First-principles data

We ran r2SCAN+rVV10 on the etch step (*O)2TiF2 + HF(g) → (*O)TiF3 + *OH (HF breaking the Ti-O back bond; once the site has reacted with 1 HF; Ti in place of the reacting Si atom; the site also has a dative bond to *OH) on α-cristobalite SiO2(101) surface with 4.9 single silanols/nm² (lateral cell size: 1.63 nm²) and found that its interatomic distance between the newly bonded Ti and F atoms in the product is 1.78 Å and its interatomic distance between the newly bonded O and H atoms in the product is 0.96 Å.